First-principles data

crystal; symmetry; system; theory; result
diamond-cubic carbon; -; silver hopping between interstitial positions, singly positive; HSE06 hybrid DFT; E_m (3D) 3.83 eV
BaLa2ZnS5; I4/mcm; (112) surface, ending in half a plane of Zn2S2 over S, from the bulk band edges; HSE06 hybrid DFT; VBM depth below vacuum 5.95 eV